First-principles data

CaTiO₃ perovskite, (110) film at +2% biaxial strain, space group Pna21, pseudocubic axes a ≤ b
functional: DFT-PBEsol
remark: the same calculation in r2SCAN+rVV10 missed its lab check; the cell is polar, so this may be a frozen ferroelectric's response; r2SCAN+rVV10 missed a lab check of how strain shifts anatase's soft mode
polar soft-mode frequency ωSM along a: 98 cm-1
wavenumber of the soft transverse optical phonon polarised along b: 98 cm-1
soft-mode frequency ωs in the c direction: 95 cm-1
relative contribution of the soft mode to the lattice dielectric constant along a: 0.47
soft-mode fraction of the ionic dielectric constant along b: 0.47
proportion of the ionic dielectric response along c arising from the soft phonon: 0.11

the gas-phase reaction Bi(OtBu)3 + H2O → Bi(OH)(OtBu)2 + tBuOH
functional: transition-state theory on ωB97M-V//PBE0-D3(BJ)
remark: not checked against measurements; the barrier from the reactants' complex may be much higher
log10 of the pseudo-first-order rate constant in s⁻¹ at 100 Pa of co-reactant and 200 °C: -1.0
log10 of the pseudo-first-order rate constant in s⁻¹ at 100 Pa of co-reactant and 300 °C: -0.5
log10 of the pseudo-first-order rate constant in s⁻¹ at 100 Pa of co-reactant and 400 °C: -0.2

bare Co(0001), tricarbonyl(trimethylenemethane)ruthenium adsorbed on a full inhibitor layer of acetic acid (bound by AcOH → C2H3O2* + ½ H2; 6.8 per nm²), 1.47 nm² cell
functional: rev-vdW-DF2//r2SCAN+rVV10
remark: not checked against measurements
molecular E_ads, negative for exothermic adsorption: -0.42 eV

V_Ge near the SiO₂/Si₀.₇₅Ge₀.₂₅(001) interface with Si₀.₇₅Ge₀.₂₅ coherently strained to Si, 6.3 Å from interface 1 on the Si₀.₇₅Ge₀.₂₅ side, at a site with 1 Ge and 3 Si nearest neighbours
functional: DFT (r2SCAN)
remark: one site in one model; one charge is only metastable; a nearby site is lower; a lower state of another sort isn't counted; the same calculation in HSE06 missed its lab check
trap energy ET − EV for the +1/0 transition, with respect to the Si₀.₇₅Ge₀.₂₅ valence band: -0.20 eV